[DFT (r2SCAN)] H interstitial in low-density amorphous InGaZnO4 (4.75 g/cm³), O–(2 In, 2 Zn) sites, mean value (remark: a learned potential made the glass; not checked against measurements): relative energy with respect to the average oxygen site, charge +1 = -0.08 eV
[DFT (r2SCAN)] oxygen vacancy in amorphous indium–gallium–zinc oxide (In:Ga:Zn atomic ratio 5:1:3), averaged over O sites coordinated by 1 In, 1 Ga and 2 Zn (remark: a learned potential made the glass; not checked against measurements): relative energy with respect to the average oxygen site, charge +2 = 0.07 eV